Calculated properties

Crystal; Case; Functional; Remark; Core-level N 1s binding-energy shift relative to N bonded to 2 C and Hf in gaseous HfCp(NMe2)3, a mean over 3 such atoms [eV]; Initial-state effect on the N 1s CLBE shift, referenced to N bonded to 2 C and Hf in HfCp(NMe2)3 vapor, mean over 3 such atoms [eV]; ΔBE_FS(N 1s) vs. N bonded to 2 C and Hf in gas-phase CpHf(NMe2)3, averaged over 3 such atoms [eV]
α-cristobalite SiO₂(101) with 4.9 Q³ silanols/nm²; "N atom (in C4H13HfN2O; bonded to 2 C and Hf; one of 2 alike) of the adsorbed product of the step O-Hf(C5H5)(NMe2)2* + H2O → O-Hf(NMe2)2(OH)* + CpH (earlier: HfCp(NMe2)3 binds at O-H and loses NMe2 as HNMe2), coverage 0.61 per nm²"; r2SCAN ΔSCF on r2SCAN+rVV10 geometries; "not checked against measurements; the product may have lower forms"; 0.69; 1.04; -0.35